First-principles data

Ni₂HfMg (Fm-3m); r2SCAN meta-GGA; interband ε_2 at 0.5 eV: 87; interband ε_2 at 0.75 eV: 27; interband ε_2 at 1 eV: 8.8; interband ε_2 at 1.25 eV: 5.2; interband ε_2 at 1.5 eV: 4.6; interband ε_2 at 2 eV: 9.5
Ta7Nb9 (Pm-3m); r2SCAN meta-GGA; 450 nm reflectance: 50 %; 550 nm reflectance: 45 %; 633 nm reflectance: 49 %; 650 nm reflectance: 53 %